Calculated properties

compound; space group; system; experimental value; functional; remark; ΔEf [eV per atom]
orthorhombic PtFeCoNi5; #71; -; -; DFT (PBEsol); -; 0.0
monoclinic wolframite scandium niobate; -; -; -; RPBE; -; -3.0
monoclinic NbWS4; #6; sheet, 1 ML; -; DFT (r2SCAN); doubtful: it includes the strain energy of another functional's geometry; -1.0
monoclinic WMo3Te6S2; #6; -; -; PW91; doubtful: it includes the strain energy of another functional's geometry; -0.4
monoclinic LaLu2YO6; #6; -; -; SevenNet-l3i5+D3(BJ) (machine-learned potential); -; -3.6
hexagonal tantalum disilicide; -; -; formation enthalpy -28 kcal/mol (approximate value); DFT (LDA); doubtful: it includes the strain energy of another functional's geometry; -0.6
Pt12Pd2Au; C2/m; -; -; DFT (PBE); -; 0.0
orthorhombic TaNbN2; #44; -; -; SevenNet-l3i5 (machine-learned potential); -; -1.2
hexagonal FePtNi2; #187; -; -; DFT (PBE); -; 0.0
triclinic AlInPO5; #1; -; -; DFT (PBEsol); -; -2.3
monoclinic CdHgZnTe3; #8; -; -; DFT (PBE); -; -0.3
Mo3Nb2VS12; -; sheet; -; PET-OMAD-S (machine-learned potential); -; -1.0